Simulation summary

orthorhombic PtScP (Pnma) was studied in DFT (r2SCAN), where its energy to give off solid Sc equals 2.56 eV per atom.

Within DFT (r2SCAN), hexagonal SnPtSc (P-62c) is found to have an energy to give off solid Sc of 2.02 eV per atom.